DFT results

1. Ti₃GeC₂ MAX phase, neutral carbon-site vacancy, C-rich: r²SCAN ΔE_f 2.8 eV
2. Nb₂SrO₆ (No. 14), strontium-site vacancy: r2SCAN with HSE06 band edges unpaired-electron count n_unp at a net charge of +4 0.00, unpaired-electron count n_unp at a net charge of +3 1, unpaired-electron count n_unp at a net charge of +2 2, unpaired-electron count n_unp at a net charge of +1 1, unpaired-electron count n_unp at a net charge of 0 0.00, unpaired-electron count n_unp at a net charge of -2 0.00